First-principles data

K2AgSb3O9 in #201, silver vacancy defect (VAg) / r2SCAN with HSE06 band edges (remark: further charges may be stable) / spectral width of the emission at T = 300 K (e⁻ capture, initial q = 0): 0.60 eV
Y6SeO12 in #148, nitrogen substitutional on oxygen (NO), site 18f at 0.04 0.18 0.89 / r2SCAN with HSE06 band edges / luminescence band width at 300 K for capture of a hole by the defect with charge -1: 0.62 eV